Computed values

CuGdRaSe₃ (space group Cmcm, orthorhombic) by r2SCAN+rVV10 → electron effective mass me* along the a direction 0.37 mₑ, effective electron mass in the b direction 0.72 mₑ, electron mass parallel to the c-axis 0.89 mₑ
C₁₅H₁₀ClNO₄S (space group P1̄, triclinic) by r2SCAN+rVV10 → me* (30° from a*) 1.2 mₑ, conduction-band effective mass at 9° from [110] 2.3 mₑ
CrSrCsF₆ (space group Imma, orthorhombic) by r2SCAN+U → electron effective mass me* along the a direction 0.83 mₑ, electron mass parallel to the c-axis 32 mₑ
Li2Ca2P6O18·8H2O (space group P-1) by r²SCAN → conduction-band effective mass at 12° from [011] 0.53 mₑ, conduction-band effective mass at 20° from [11̄1] 0.55 mₑ, conduction-band effective mass at 13° from [111̄] 0.58 mₑ
AlNaRb₂As₂ (space group Ibam, orthorhombic) by r2SCAN+rVV10 → electron mass parallel to the c-axis 0.18 mₑ, electron effective mass me* along the a direction 0.18 mₑ, effective electron mass in the b direction 0.19 mₑ
YScO2S (space group P4mm) by r²SCAN → electron effective mass in the ab plane 1.0 mₑ, electron mass parallel to the c-axis 0.78 mₑ
K3SrF7 (space group Cm) by r²SCAN → me* (13° from a*) 14 mₑ, effective mass of electrons at an angle of 13° to the crystallographic c axis 26 mₑ
RhCuO₂ (space group P6₃/mmc, hexagonal) by r²SCAN → electron effective mass in the ab plane 0.64 mₑ, electron mass parallel to the c-axis 0.55 mₑ
MnRbO₂ (space group P1̄, triclinic) by r2SCAN+U → electron mass parallel to the c-axis 0.94 mₑ, me* (21° from a*) 5.8 mₑ, conduction-band effective mass at 17° from [110] 22 mₑ
Bi₂O₆C₄ (space group C2/m, monoclinic) by r2SCAN+rVV10 → me* at 16° from the ab-plane normal 1.8 mₑ, effective mass of electrons at an angle of 16° to the crystallographic a axis 3.4 mₑ, effective electron mass in the b direction 3.8 mₑ
beta-ferrous molybdate by r2SCAN+U → effective electron mass in the b direction 2.0 mₑ, effective mass of electrons at an angle of 8° to the crystallographic a axis 16 mₑ
Ba₂HF₁₀P (space group P1̄, triclinic) by r²SCAN → conduction-band effective mass at 26° from [11̄0] 0.61 mₑ, effective mass of electrons at an angle of 19° to the crystallographic c axis 0.67 mₑ, conduction-band effective mass at 12° from [110] 0.70 mₑ
RbSrVS4 (space group P21/m) by r2SCAN+rVV10 → effective electron mass in the b direction 1.0 mₑ, effective mass of electrons at an angle of 19° to the crystallographic a axis 2.7 mₑ, me* at 19° from the ab-plane normal 4.2 mₑ
C₇H₇N₃O (space group P2₁/c, monoclinic) by r2SCAN+rVV10 → electron effective mass me* along the a direction 2.9 mₑ, effective electron mass in the b direction 30 mₑ, effective electron mass along c* 38 mₑ
GaAs (gallium monoarsenide) (space group P4₂/mnm, tetragonal) by r2SCAN+rVV10 → electron effective mass in the ab plane 0.20 mₑ, electron mass parallel to the c-axis 0.36 mₑ [experiment: GaAs (zinc blende, F-43m): electron mass = 0.067 m_e (0 K); GaAs (zincblende, F-43m): electron mass = 0.07 m_e]
AcYK₂Se₄ (space group P2/m, monoclinic) by r2SCAN+rVV10 → effective mass of electrons at an angle of 6° to the crystallographic a axis 0.51 mₑ, effective electron mass in the b direction 0.54 mₑ, me* at 6° from the ab-plane normal 0.83 mₑ
RbLuS₂O₈ (space group P2/c, monoclinic) by r²SCAN → me* at 13° from the ab-plane normal 0.53 mₑ, me* perpendicular to that axis 0.51 mₑ
C₉H₂₃N₃Si (space group P1̄, triclinic) by r2SCAN+rVV10 → conduction-band effective mass at 12° from [101̄] 0.88 mₑ, conduction-band effective mass at 15° from [101] 1.2 mₑ, me* at 15° from the (010) plane normal 1.5 mₑ
MoLiCsBr₆ (space group C2, monoclinic) by r2SCAN+U+rVV10 → conduction-band effective mass at 21° from [101] 5.9 mₑ, conduction-band effective mass at 11° from [101̄] 23 mₑ, effective electron mass in the b direction 32 mₑ
CoV₂O₁₀P₂ (space group P2₁/c, monoclinic) by r2SCAN+U → conduction-band effective mass at 7° from [101̄] 12 mₑ, conduction-band effective mass at 8° from [101] 20 mₑ, effective electron mass in the b direction 38 mₑ
gamma-lithium orthophosphate by r²SCAN → electron effective mass me* along the a direction 0.61 mₑ, effective electron mass in the b direction 0.62 mₑ, electron mass parallel to the c-axis 0.69 mₑ
HgLi₂GeF₈ (space group C2/m, monoclinic) by r²SCAN → effective mass of electrons at an angle of 2° to the crystallographic a axis 0.46 mₑ, me* at 2° from the ab-plane normal 0.91 mₑ, effective electron mass in the b direction 0.99 mₑ
HfCe₂Rb₂S₆ (space group C2/m, monoclinic) by r2SCAN+rVV10 → effective electron mass in the b direction 0.94 mₑ, conduction-band effective mass at 9° from [101] 1.3 mₑ, effective electron mass m*e (∥ [101̄]) 2.6 mₑ
C40H24CuN6O6 (space group P-1) by r2SCAN+rVV10 → me* (23° from a*) 26 mₑ